Simulation summary

compound  space group  case  functional  result
ScICl  P1, No. 1  +1.5% (001) biaxial strain  r2SCAN+D3(BJ)  strain energy per atom 4.121 meV/atom; ⟨σ$_{∥}$⟩ (tension positive) 0.660 GPa
Zn$_{3}$STe$_{2}$  P3m1, No. 156  +1% [1$\bar{1}$00] uniaxial strain  PBEsol  strain energy per atom 0.450 meV/atom; uniaxial stress (tension positive) 0.670 GPa
Fe$_{2}$PtAu$_{3}$Ir$_{2}$  Pmmm, No. 47  (010) biaxial strain, ε$_{∥}$ = +1.6%, ε$_{⊥}$ = 0  MACE-MPA-0 (machine-learned potential)  strain energy per atom 9.543 meV/atom; ⟨σ$_{∥}$⟩ (tension positive) 5.863 GPa
Zn$_{4}$SiGe$_{3}$O$_{12}$  Cm, No. 8  +2% (010) biaxial strain  r²SCAN  strain energy per atom 2.609 meV/atom; ⟨σ$_{∥}$⟩ (tension positive) 1.811 GPa
La$_{4}$PdPt$_{3}$Si$_{4}$  C2, No. 5  +1% (001) biaxial strain  PET-OMat-S (machine-learned potential)  strain energy per atom 1.815 meV/atom; ⟨σ$_{∥}$⟩ (tension positive) 1.232 GPa
SrPbMo$_{2}$O$_{8}$  I$\bar{4}$, No. 82  -0.8% [001] uniaxial strain  r²SCAN  strain energy per atom 0.306 meV/atom; uniaxial stress (tension positive) -0.617 GPa
BN  F-43m  +1% biaxial strain in the (111) plane  PET-OMat-S (machine-learned potential)  strain energy per atom 3.578 meV/atom; ⟨σ$_{∥}$⟩ (tension positive) 9.515 GPa
C4H20Cl6Ir2O6  P-1  +1.6% biaxial strain in the (001) plane  SevenNet-0+D3(BJ) (machine-learned potential)  strain energy per atom 0.500 meV/atom; ⟨σ$_{∥}$⟩ (tension positive) 0.428 GPa
NiAs-type IrSn  P6$_{3}$/mmc, No. 194  (11$\bar{2}$0) biaxial strain, ε$_{∥}$ = +1.5%, ε$_{⊥}$ = 0  PET-OMAD-S (machine-learned potential)  strain energy per atom 9.648 meV/atom; ⟨σ$_{∥}$⟩ (tension positive) 5.190 GPa
MnFe$_{5}$GeGa  Amm2, No. 38  +1.5% [010] uniaxial strain, lateral dimensions fixed  MACE-MPA-0 (machine-learned potential)  strain energy per atom 1.908 meV/atom; uniaxial stress (tension positive) 3.238 GPa
SrAgAl$_{3}$Ga$_{3}$  P4mm, No. 99  -1% (100) biaxial strain  HSE06  strain energy per atom 1.475 meV/atom; ⟨σ$_{∥}$⟩ (tension positive) -1.142 GPa
CoNb6  I4/mmm  -0.75% uniaxial strain along [001]  GFN1-xTB (tight binding)  strain energy per atom 0.084 meV/atom; uniaxial stress (tension positive) -0.667 GPa